Within r²SCAN, orthorhombic Ag3RhF6 (Fmmm, no. 69) is found to have an electric field gradient Vzz at Rh of -1.85 ×10²¹ V/m² and a ηQ(Rh) of 0.47.

Within r²SCAN, monoclinic NaBaP3O6N3H3 (C2/m, no. 12) is found to have a N 2p electron count per atom (filled states) of 4.5, an occupied N 2p band center relative to the valence band maximum of -4.50 eV, a H 1s electron count per atom (filled states) of 0.4 and an occupied H 1s band center relative to the valence band maximum of -7.28 eV.

orthorhombic Ca2Au4Al3 (Cmce, no. 64) was studied in r²SCAN (remark: metallic, and in good metals electrons carry most of the heat), where its bulk-to-shear modulus ratio equals 3.20, its longitudinal wave velocity equals 3.76 km/s, its vt equals 1.76 km/s, its mean sound velocity vm equals 1.99 km/s, its Debye temperature (ΘD) equals 220 K and its minimum phonon thermal conductivity equals 0.56 W/mK.

Within r2SCAN+rVV10, tetragonal Rb2PuBr6 (P4/mnc, no. 128) is found to have an electron density-of-states effective mass of 6.7 mₑ, an effective density of states in the conduction band at room temperature of 4.4e+20 cm⁻³, an energy separation to the next conduction band of the same spin of 0.00 eV, an E_CBM(opposite spin) − E_CBM of 1.17 eV, an effective mass of a hole (m*h) of 2.3 mₑ and a mdh* of 4.9 mₑ.

triclinic C11H14N2O3Pt (P-1, no. 2) was studied in r2SCAN+rVV10, where its SOC-corrected cohesive energy equals 4.74 eV per atom.

Within r²SCAN, tetragonal ZnBeSi2N4 (I-4, no. 82) is found to have an elastic constant C11 of 350 GPa, an elastic constant C12 of 145 GPa, an elastic constant C13 of 167 GPa, an elastic constant C33 of 364 GPa, an elastic constant C44 of 209 GPa and an elastic constant C66 of 190 GPa.

Within r²SCAN, monoclinic Ca2PCl (C2/c, no. 15) is found to have a r2SCAN Eg w/o SOC of 1.71 eV.

Within r²SCAN, tetragonal Sr2Cu3AgAs4 (P-4m2, no. 115) is found to have an elastic constant C11 of 110 GPa, an elastic constant C12 of 58.8 GPa, an elastic constant C13 of 64.8 GPa, an elastic constant C33 of 116 GPa, an elastic constant C44 of 43.5 GPa and an elastic constant C66 of 27.0 GPa.

Within r²SCAN, hexagonal VCrAlC (P63mc, no. 186) is found to have an abs(CQ) for Cr of 3.07 MHz, a highest-frequency Cr NQR line of 1.66 MHz, an electric field gradient Vzz at Al of -3.37 ×10²¹ V/m², a ηQ(Al) of 0.07, an abs(CQ) for Al of 11.9 MHz and a highest-frequency Al NQR line of 3.58 MHz.

Within r2SCAN+rVV10, triclinic C9H13ClN2O2 (P-1, no. 2) is found to have a rate of change of the band gap with pressure of -50.3 meV/GPa, a theoretical change in band gap per unit volumetric strain of 0.57 eV, a theoretical volume deformation potential of the minimum direct band gap of 0.59 eV and a bulk modulus B of 11.4 GPa.

Within r²SCAN, Pu3O4Te (P4/mmm) is found to have a net spin moment of 1.75 μB/atom.

hexagonal Laves phase ZrV2 was studied in r²SCAN, where its ε1 at 633 nm equals -3.7 and its imaginary permittivity ε″ at 633 nm equals 36.